- Rh$_{3}$Cu$_{6}$In$_{2}$Sn [C2/m]: vdW-DF-cx (remark: doubtful: it includes the strain energy of another functional's geometry) energy of mixing from RhCu2In and RhCu2Sn in the P4/mmm structure -8.535 meV/atom